Calculated properties

HSE06 at r2SCAN's lattice predicts that the silicon–zinc complex (Si_{In}–Zn_{Ga}) in CuAu-type In₀.₅Ga₀.₅As (In and Ga in alternate (001) planes (the real alloy is mostly random), charge 0, C1 symmetry) has a ⟨d(Si–As)⟩ (defect Si, 4 neighbors, 64-site cell, 1 k-point) of 2.413 angstrom.